Calculations on the chlorine–magnesium complex (ClO–MgZr) in monoclinic zirconium(IV) oxide (charge -2, spin 1/2, on the O site with 3 Zr at a mean 2.09 Å, about C1 symmetry, nucleus: Zr with 7 O at 2.03 to 2.28 Å, 3.98 Å from the atom with the most spin) with hybrid DFT (HSE06) (remark: hardly checked against measurements for such a metal; much of the isotropic part may be the PAW potential's error; the isotropic part is numerically unsure by about 3 MHz; the orbital term is left out, and may be large; the isotropic part lacks core polarization) yield an isotropic hyperfine parameter a for zirconium-91 of 5.51 MHz.
With HSE06-D3(BJ)//r2SCAN+rVV10, we obtain for the etch step (*Si)SiH2F + H(g) → *Si• + SiH3F(g) (H• breaking the last Si-Si back bond) on H-terminated Si(111) (one H per surface Si atom) (1.15 nm² cell) (remark: its k-points omit Γ, so the gap may be too wide) a calculated energy gap Eg of the thin slab with its surface states prior to the reaction of 1.85 eV, an E_HOMO (slab, before reaction, vs. vacuum) of -5.43 eV, an energy of the lowest unoccupied state of the initial slab, referenced to vacuum of -3.57 eV, a calculated thin-slab band gap including surface states after the reaction step and removal of any gaseous product of 1.50 eV, a position of the slab's highest occupied electronic level after the step and loss of any gaseous product (vacuum level set to zero) of -5.30 eV and a position of the slab's lowest empty electronic level after the step and loss of any gaseous product (vacuum level set to zero) of -3.80 eV.
Calculations on the calcium–silicon complex (CaLa–SiAl) in rhombohedral perovskite lanthanum aluminium oxide (charge 0, C1 symmetry, atom: the defect's Si, with 6 O as neighbours) with PBEsol at r2SCAN's lattice yield an ωE (stiffest axis, all other atoms clamped) of 481 cm⁻¹.
Calculations on the reaction CH3OH* → CH3* + OH* on Ru(0001) precovered with 1.9 (MeCp) per nm² (1.59 nm² cell) with optB88-vdW//rev-vdW-DF2 (remark: the same calculation in rev-vdW-DF2 missed its lab check on clean surfaces' barriers) yield a forward activation barrier from the adsorbed reactant of 1.41 eV, an activation energy of the reverse reaction from the separately adsorbed products of 2.28 eV and a transition-state energy relative to the gas-phase reactant of 0.77 eV.
Calculations on the product complex for the gas-phase ligand-exchange reaction NbH2F3 + AlH3 → NbH3F2 + AlH2F (singlet) with PW6B95-D3(BJ)//ωB97X-D3(BJ) (remark: not checked against measurements) yield a H(298 K) − ΣH(free reactants, 298 K) of -174.4 kJ mol⁻¹.
With DFT (r2SCAN), we obtain for an O atom (bonded to 2 In and 2 Zn; 3.38 Å from the defect) at an O vacancy holding one H (charge +1; as H on metal; the missing O was bonded to 3 Zn; nearest metals Zn at 1.7 Å, Zn at 1.8 Å, Zn at 2.7 Å, Zn at 2.9 Å and Zn at 3.2 Å) in amorphous In-Zn oxide (In:Zn = 1:2) (remark: not checked against measurements; a learned potential made the glass; without the cell's charged background, about 0.2 eV higher per unit of positive charge; with the core hole its sign may differ) an initial-state ΔBE(O 1s) vs. the O mean in the defect-free film of 0.35 eV and a change in the atom's initial-state O 1s binding energy on introducing the defect of 0.01 eV.
Calculations on niobium trialuminide in I4/mmm (D022 structure, in uniaxial strain normal to (001), lateral lattice held) with DFT (r2SCAN) yield a longitudinal elastic constant CL in the small-strain limit of 293 GPa.
With HSE06 on r2SCAN geometries, we obtain for Pd on an interstitial site at the 90° Lomer dislocation in germanium in Fd-3m (Burgers vector 1/2⟨110⟩, line along ⟨110⟩, glide plane (001), core structure: 5/7 ring, one defect per 16.1 Å of line) (remark: the same calculation in r2SCAN missed its lab check in Si; an electronic state is unsure; the crystal between the cell's cores is strongly sheared) a dislocation binding energy for a Fermi level 0.05 eV above the valence band maximum, positive if attractive of 1.00 eV and a dislocation binding energy for a Fermi level 0.14 eV above the valence band maximum, positive if attractive of 1.00 eV.
With optB88-vdW//rev-vdW-DF2, we obtain for the reaction CH3NC(CH3)O* + O* → CH3C(O)NCH2* + OH* on the Ni(111) surface (remark: not checked against measurements) a ΔE_rxn (species adsorbed separately) of 0.25 eV.
With LAK on r2SCAN geometries, we obtain for heavily doped CdTe (F-43m) with 1.56% substitution of Te by P ([P] = 2.3×10²⁰ cm⁻³) (periodic array of neutral dopants, at the undoped r2SCAN+rVV10 lattice, no spin-orbit coupling) (remark: the same calculation in HSE06 missed its lab check) a calculated Eg(doped) − Eg(undoped), taken between host-like band edges of -0.022 eV.
Calculations on the complex formed by vanadium incorporated on the silicon sublattice and a carbon vacancy in 4H-carborundum in P6_3mc (4H polytype, charge -2, spin 1/2, on the hexagonal site of C and the quasi-cubic site of Si, about Cs symmetry, nucleus: V with 3 C at 2.12 to 2.26 Å and 3 Si at 2.49 to 2.59 Å, part of the defect and with the most spin) with PBEsol on HSE06 geometries yield a spin density integrated over the atom's Voronoi cell of 0.939 electrons.
Calculations on (100)-oriented HfN with a clean surface (0.81 nm² cell) with r2SCAN+rVV10 yield an electron work function of 2.45 eV.
With ωB97M-V//ωB97X-D3(BJ), we obtain for the gas-phase dissociative ionization e⁻ + W(NMe2) → W + NMe2⁺ (rearranged) + 2 e⁻ (remark: not checked against measurements; includes a large, rough spin-orbit shift; a ground state's spin is unsure) a 0 K thermochemical limit for the reaction of 9.35 eV.
With LAK + Landauer transport, we obtain for Mg in fcc Rh (at the Σ7 (321)[-111] STGB) (substituting for Rh, 3.7 solute atoms per nm²) (remark: the same calculation in r2SCAN missed its lab check on pure metals' clean boundaries; the solute changed the boundary's structure; may not be converged) an excess specific resistance relative to the clean boundary of 0.156 fΩ m², a resistance–area product (RA) of 0.650 fΩ m², a mean electron reflection probability of 60.2 % and an areal Landauer conductance of 0.9258 ×10¹⁵ S/m².
Calculations on a Ga atom (neighbours O at 1.77, 1.80 and 1.83 Å; nearest metal Ga at 3.09 Å; 1.73 Å from the defect) at an O vacancy (charge +1; the missing O was bonded to 2 Ga and 1 Zn; nearest metals Ga at 1.7 Å, Ga at 1.7 Å, Zn at 2.1 Å, Zn at 3.6 Å and Zn at 3.8 Å) in amorphous Ga-Zn oxide (Ga:Zn = 2:1) with HSE06 on r2SCAN geometries (remark: a learned potential made the glass; this form is never the stable one in HSE06) yield a s-orbital spin population in the atom's PAW sphere of 0.019 electrons, a p-orbital spin population in the atom's PAW sphere of 0.047 electrons and a d contribution to the atomic spin moment inside the PAW sphere of 0.014 electrons.
Calculations on the reaction Zr(OCH3)4* → Zr vacancy + Zr(OCH3)4(g) at a top Zr atom (originally bonded to 6 F) on ZrF4(-111) in the β phase (1.80 nm² cell) with HSE06-D3(BJ)//r2SCAN+rVV10 (remark: not checked against measurements; a state may be metastable) yield an energy cost of releasing the etch product from the surface into the gas phase of 2.96 eV.
Calculations on an ordered monolayer of the thiol C11H25NS (R-SH → RS* + ½ H2, R = 11-aminoundecyl) on clean Ir(111) single-crystal surface (3.93 molecules per nm², 1 per cell) with rev-vdW-DF2 (remark: this kind of calculation missed its lab check; such changes were mostly too negative) yield an overlayer-induced change in work function ΔW of -2.93 eV.
With PBEsol on HSE06 geometries, we obtain for nickel incorporated on the titanium sublattice (NiTi) in rutile titanium(IV) oxide in P4_2/mnm (charge -2, spin 1, about D2h symmetry, nucleus: Ti with 6 O at 1.87 to 2.01 Å, 2.9 Å from the atom with the most spin, mean of 2 alike) (remark: not checked against measurements) a nuclear quadrupole coupling constant CQ of ⁴⁷Ti of 19.4 MHz.
With r2SCAN on HSE06 geometries, we obtain for C on O's site next to Ta on Hf's site in HfZrO4 in Pc (polar orthorhombic phase, Hf and Zr in alternate (001) planes, charge 0, spin 1/2, on the O site with 2 Hf and 1 Zr at a mean 2.11 Å, about C1 symmetry, nucleus: O with 1 Hf at 2.13 Å, 2 Zr at 2.15 to 2.28 Å and 1 Ta at 2.21 Å, 2.73 Å from the atom with the most spin) (remark: this charge is never the stable one; in a test radical the isotropic part was over 25% off the all-electron value) a Fermi contact hyperfine coupling a_iso of ¹⁷O of -24.6 MHz and a ¹⁷O anisotropic HFCC A_aniso (A∥ = A_iso + 2A_aniso) of -6.56 MHz.
Calculations on the carbon–tin complex (CO–SnHf) in monoclinic hafnium(IV) oxide in P2_1/c (on the O site with 3 Hf neighbours at a mean 2.08 Å, net spin 0 μB at charge +2 and 1 μB at charge +1, in a metastable form at charge +2) with DD-r2SCAN (remark: a lower electronic state was found; one charge is never the lowest (negative U); such barriers missed their lab check, and real ones can be far lower) yield a classical activation energy for electron capture at charge +2, from the CC diagram of 1.42 eV and a non-radiative electron-capture barrier by Marcus theory, starting from charge state +2 of 1.25 eV.
With hybrid DFT (HSE06), we obtain for polar orthorhombic (Pca21) HfO2 with Y on 6.25% of the cation sites and W on 3.12% of the cation sites (stress-free, one quasi-random Hf29Y2WO64 cell, single domain, axis 1 the long one and 3 along the polarization as counted from fluorite) (remark: not checked against measurements) an elastic tensor component C44 of 95 GPa, an elastic tensor component C55 of 84 GPa and an elastic tensor component C66 of 126 GPa.
With LC-ωPBE-D3(BJ)/SMD//B3LYP-D4, we obtain for the oxidation of the Ge–Si bond in SiGe (modeled by the cluster GeH(SiH3)(OH)-SiH3) by H2O2 combined with HCl in aqueous solution (3 further explicit waters, etchant at 1 mol/L, its parts already together, multistep oxidation) (remark: this method missed its lab check; ωB97M-V's barriers for Ge and SiGe are far above those from measured etch rates) an effective activation Gibbs energy at 25 °C (maximum rise above the lowest preceding minimum, reactants included) of 116.1 kJ mol⁻¹ and a log10 of the pseudo-first-order Eyring rate constant per bond in s⁻¹ at 25 °C and 1 mol/L preassociated etchant of -7.5.
With DFT (r2SCAN), we obtain for an O atom (bonded to 2 In and 1 Ga; to 2 In and 2 Ga without the defect; 2.08 Å from the defect) at interstitial H (charge +1; as a hydroxyl; nearest metals Ga at 2.4 Å, Ga at 2.5 Å, Ga at 2.9 Å, In at 3.0 Å and Ga at 3.1 Å) in amorphous indium gallium oxide with an atomic In:Ga ratio of 1:5 (remark: such values missed their lab check; a learned potential made the glass; includes a lasting rearrangement of the glass) an electric quadrupole coupling constant C_Q of the O-17 nucleus of -3.50 MHz and an EFG asymmetry parameter η of 0.66.
Calculations on a ferroelectric o-phase (Pca21) ZrO2 (001) layer between two grounded W (110) contacts (8 cation planes thick, bcc W strained to fit the film, abrupt single-domain model, polarization counted from cubic fluorite, with 1/2 O added for each outermost cation at its top interface, polarized away from the top interface, planes counted from the interface that the polarization points away from) with r2SCAN+rVV10 (remark: not checked against measurements) yield a Bader charge averaged over the cations in cation plane 1 of 2.58 e, a Bader charge averaged over the cations in cation plane 2 of 2.68 e, a Bader charge averaged over the cations in cation plane 3 of 2.68 e, a Bader charge averaged over the cations in cation plane 4 of 2.68 e, a Bader charge averaged over the cations in cation plane 5 of 2.68 e and a Bader charge averaged over the cations in cation plane 6 of 2.68 e.